Simulation summary

Crystal, Symmetry, Method, Electron effective mass [m₀]
ordered Mg₀.₂₅Cd₀.₂₅Zn₀.₅Te, "Pm, no. 6", DFT (PBE), 0.10